{"compound": "Pt₃Co(110) slab", "space_group": "Pmmm, orthorhombic", "system": "4.4 Å film", "method": "r²SCAN", "surface energy γ [J/m²]": 1.76}
{"compound": "ZrNiGe", "space_group": "Pnma", "system": "(001) surface, 3.6 Å film", "method": "GGA-PBEsol", "surface energy γ [J/m²]": 2.24}
{"compound": "Zn₂CdSTe₂(11-20) slab", "space_group": "P3m1, trigonal", "system": "6.4 Å film", "method": "mBEEF", "remark": "doubtful: it includes the strain energy of another functional's geometry", "surface energy γ [J/m²]": 0.32}
{"compound": "IrFe₅(101) slab", "space_group": "P4/mmm, tetragonal", "system": "10.7 Å film", "method": "optB88-vdW", "remark": "doubtful: it includes the strain energy of another functional's geometry", "surface energy γ [J/m²]": 2.96}
{"compound": "VHfO₄(100) slab", "space_group": "C2/m, monoclinic", "system": "6.0 Å film", "method": "MACE-MPA-0 (machine-learned potential)", "surface energy γ [J/m²]": 0.55}
{"compound": "Ti4AuZnC2", "space_group": "P-6m2", "system": "(11-20) surface, 4.5 Å film", "method": "r²SCAN", "surface energy γ [J/m²]": 2.21}
{"compound": "FrInO2", "space_group": "I-42d", "system": "(110) surface, 11.2 Å film", "method": "PET-MAD-S 1.6 (machine-learned potential)", "surface energy γ [J/m²]": 0.77}
{"compound": "HgAg₂GeTe₄(100) slab", "space_group": "I-42m, tetragonal", "system": "9.5 Å film", "method": "GGA-PBEsol", "surface energy γ [J/m²]": 0.42}
{"compound": "ordered Nb₂W₀.₅Mo₂.₅(110) slab", "space_group": "P4/mmm, tetragonal", "system": "4.5 Å film", "method": "r²SCAN+SOC", "remark": "doubtful: it includes the strain energy of another functional's geometry", "surface energy γ [J/m²]": 2.86}
{"compound": "AuCaSrN(110) slab", "space_group": "Cmcm, orthorhombic", "system": "10.8 Å film", "method": "LDA", "remark": "doubtful: it includes the strain energy of another functional's geometry", "surface energy γ [J/m²]": 1.11}
{"compound": "AlGa₄P₄As(100) slab", "space_group": "I-4m2, tetragonal", "system": "3.9 Å film", "method": "HSE", "surface energy γ [J/m²]": 0.64}
{"compound": "TlLi₂AsS₄(100) slab", "space_group": "I-42m, tetragonal", "system": "13.2 Å film", "method": "TM", "remark": "doubtful: it includes the strain energy of another functional's geometry", "surface energy γ [J/m²]": 0.33}
{"compound": "V₂CSn MAX phase(11-20) slab", "system": "7.7 Å film", "method": "HSE", "remark": "doubtful: it includes the strain energy of another functional's geometry", "surface energy γ [J/m²]": 2.04}
{"compound": "AlIn₂(001) slab", "space_group": "C2/c, monoclinic", "system": "6.7 Å film", "method": "r²SCAN", "surface energy γ [J/m²]": 0.49}
{"compound": "Rb4HfTe4", "space_group": "I-42m", "system": "(110) surface, 15.7 Å film", "method": "PET-MAD-S 1.6 (machine-learned potential)", "surface energy γ [J/m²]": 0.24}
{"compound": "In₂MgSr₃(110) slab", "space_group": "P4/mmm, tetragonal", "system": "8.6 Å film", "method": "r²SCAN", "surface energy γ [J/m²]": 0.59}
{"compound": "In3Ga2Te5", "space_group": "I4/mmm", "system": "(001) surface, 15.0 Å film", "method": "PET-OMat-S (machine-learned potential)", "surface energy γ [J/m²]": 0.14}
{"compound": "Al₄AuPd(101) slab", "space_group": "P4/mmm, tetragonal", "system": "6.9 Å film", "method": "TM", "remark": "doubtful: it includes the strain energy of another functional's geometry", "surface energy γ [J/m²]": 1.38}
{"compound": "Sn₆PtSr₂(0001) slab", "space_group": "P-3m1, trigonal", "system": "12.0 Å film", "method": "r²SCAN", "remark": "doubtful: the cells may differ in a second way, such as a distortion that only some of them made, so their differences needn't come from the stated change", "surface energy γ [J/m²]": 0.68}
{"compound": "CsGaBiH", "space_group": "P3m1", "system": "(11-20) surface, 6.8 Å film", "method": "HISS", "remark": "doubtful: it includes the strain energy of another functional's geometry", "surface energy γ [J/m²]": 0.31}
{"compound": "Ca2NH", "space_group": "Fd-3m", "system": "(110) surface, 8.8 Å film", "method": "WC", "remark": "doubtful: it includes the strain energy of another functional's geometry", "surface energy γ [J/m²]": 1.26}
{"compound": "SnPb₃S₄(010) slab", "space_group": "P2₁/m, monoclinic", "system": "6.2 Å film", "method": "GGA-PBEsol", "surface energy γ [J/m²]": 0.51}
{"compound": "InCdAgSe₃(010) slab", "space_group": "Cm, monoclinic", "system": "8.5 Å film", "method": "r²SCAN+SOC", "remark": "doubtful: it includes the strain energy of another functional's geometry", "surface energy γ [J/m²]": 0.32}
{"compound": "Mg2ZrTi", "space_group": "P4mm", "system": "(110) surface, 10.5 Å film", "method": "WC", "remark": "doubtful: it includes the strain energy of another functional's geometry", "surface energy γ [J/m²]": 1.39}